AcP (Fm-3m); r2SCAN+rVV10; ΔHf: -1.7 eV atom⁻¹
TaNbS6 (Pm); PBE; magnetic moment: 0.0 μB per atom